Calculations on ordered Ge₀.₇₅Si₀.₂₅ in P3m1 (+1.8% [11̄00]/[0001] shear strain) with PBEsol yield a nearest-neighbor distance averaged over all atoms of 2.421 Å, a distance from germanium to the closest atom in its first coordination shell of 2.414 Å and a longest Ge–neighbour distance in the first coordination sphere of 2.470 Å. With LDA, we obtain for Ge3N4 in P31c (+4.5% biaxial strain in the (0001) plane) a mean in-plane normal stress in the tension-positive convention of 15.42 GPa. With PBEsol, we obtain for Hf₃Mo₃Sn₂ in R32 (biaxially strained by -2.4% in the (112̄0) plane) a density of electronic states g(E) within roughly 0.2 eV on either side of the Fermi level of 0.877 states/eV per atom, an E(ε) − E(0) of 17.11 meV atom⁻¹ and a mean in-plane normal stress in the tension-positive convention of -6.694 GPa. Calculations on Ti₂TaVO₈ in Cmm2 with PBE yield a total magnetic moment per atom of 0.17 μ_B/atom. Calculations on ordered Hf₀.₂₅Ti₀.₇₅O₂ in P2 ((001) plane strained biaxially by +2.25%, remaining dimensions unchanged) with PBE yield a mean in-plane normal stress in the tension-positive convention of 8.701 GPa. Calculations on Cd₂ZnS₂Se in Imm2 (ε_[010] = -3.6%, uniaxial) with PBEsol yield a cell volume per atom of 23.6 Å³ per atom. With MACE-MPA-0 (machine-learned potential), we obtain for FeMg₃S₈ in R3̄ a Voigt–Reuss–Hill shear modulus of 41.61 GPa, a polycrystalline Young's modulus (Hill) of 104.1 GPa, an elastic constant C11 of 125.6 GPa, an elastic constant C12 of 42.18 GPa, an elastic constant C13 of 42.20 GPa and an elastic constant C33 of 121.5 GPa. With r2SCAN, we obtain for ordered HgSe₀.₂₅Te₀.₇₅ in P4̄3m (remark: without LO-TO splitting) a maximum zone-center phonon frequency (no LO-TO splitting) of 145 cm-1. With GW (G0W0 from LDA), we obtain for cubic CsPbBr3 in Pm-3m a computed direct gap E_g,dir of 2.698 eV. With PBE, we obtain for Ni5Au2 in C2/m (-2% biaxial strain in the (001) plane) a total magnetic moment per atom of 0.37 μ_B/atom. With optB88-vdW, we obtain for WTiO₄ in Cmmm (at 8 GPa) a cell volume per atom of 10.6 Å³ per atom. With LDA, we obtain for Ga₂S₂Se in P3̄m1 a density of electronic states g(E) within roughly 0.2 eV on either side of the Fermi level of 0.439 states/eV per atom.